We ran PBEsol on HSE06 geometries on the model's 10 Si atoms bonded to three O and one N in the amorphous SiO2 in a stack of N-incorporated SiO₂ on Si(110) (remark: atoms' shifts narrowly missed their lab check; one small model of the interface; the frozen core made Si's shifts 12% too large in test molecules; includes this model's interface dipole) and found that its mean initial-state Si 2p binding-energy shift (relative to the mean line inside the Si) is 1.20 eV, its lowest initial-state Si 2p binding-energy shift (relative to the mean line inside the Si) is 1.04 eV and its highest initial-state Si 2p binding-energy shift (relative to the mean line inside the Si) is 1.34 eV.